First-principles data

When the Ga(C3H2O4)3³⁻ ion in water solution (octahedral, singlet, ligand bound by 6 carboxyl O; ligand, in any protonation state: malonate) is calculated with B3LYP-D4/C-PCM with 12 explicit outer waters, the mean Ga–O_carboxyl distance is 1.981 angstrom, the total number of HBs donated to the outer solvating waters is 0.00 and the total number of HBs accepted from the outer solvating waters is 11.